First-principles data

| formula | space group | system | functional | remark | result |
|---|---|---|---|---|---|
| ordered Hf0.5Zr0.5O2 | Pc | Hf-site Y adjacent to O-site N, polar orthorhombic, layer-by-layer Hf/Zr ordering on (001), defect charge 0, O site (nearest neighbors: 2 Zr at 2.04–2.16 Å, 1 Hf at 2.13 Å) | DFT (r2SCAN) | - | q_Bader(O) averaged over 2 atoms 2.3 Å from the defect center -1.33 e; Bader partial charge q on one oxygen atom lying 2.4 Å from the defect center -0.94 e; Bader partial charge q on one oxygen atom lying 2.5 Å from the defect center -1.33 e; Bader partial charge q on one oxygen atom lying 2.6 Å from the defect center -1.35 e; Bader partial charge q on one zirconium atom lying 2.6 Å from the defect center 2.59 e; Bader partial charge q on one oxygen atom lying 2.7 Å from the defect center -1.34 e |
| hydroxylated hexagonal La2O3(0001) surface at a coverage of 10.0 OH nm⁻² | - | surface O atom (bonded to H and 2 La; donating an H bond to S; 0.1 Å below the adsorbate-free surface's top heavy atom; one of 2 alike) beside reacted H2S (split into SH (on La) and H (on O)), θ = 0.83 nm⁻² | r2SCAN on r2SCAN+rVV10 geometries | one of several forms of this termination; the surface is metastable, as it has a lower form; other products may be lower | initial-state Bader charge of O (no core hole) -1.35 e; initial-state O 1s CLS range over like atoms (max − min) 0.12 eV |
| m-HfO2 | - | Hf-site Nb adjacent to O-site N, O site (4 × Hf, 2.14–2.25 Å), q = 0 | DFT (r2SCAN) | - | Bader partial charge q on one oxygen atom lying 3.1 Å from the defect center -1.27 e; Bader partial charge q on one oxygen atom lying 3.2 Å from the defect center -1.29 e; q_Bader(O) averaged over 2 atoms 3.3 Å from the defect center -1.29 e; Bader partial charge q on one oxygen atom lying 3.4 Å from the defect center -1.35 e; Bader partial charge q on one oxygen atom lying 3.7 Å from the defect center -1.35 e; Bader partial charge q on one hafnium atom lying 4.6 Å from the defect center 2.65 e |
| bare (110)-oriented surface of rutile-structured TiO2 | - | O atom (in C5H7O2; bonded to C, and to Ti of the surface; one of 2 alike) of reacted acetylacetone (enol) (split into C5H7O2 (on Ti) and H (on O)), θ = 0.87 nm⁻² | r2SCAN on r2SCAN+rVV10 geometries | other products may be lower | initial-state Bader charge of O (no core hole) -1.22 e; Bader atomic charge q(O) in the core-hole final state, hole charge counted -0.74 e; number of electrons gained by the adsorbate on core-hole formation from Bader analysis, which overestimates the charge transfer 0.27; initial-state O 1s CLS range over like atoms (max − min) 0.06 eV |